Ba2OAtF in C2/m was studied in r2SCAN+rVV10, where its distance to the convex hull equals 0.0 meV per atom, its mass density equals 5.94 g cm⁻³ and its DFT+SOC formation energy equals -2.973 eV per atom.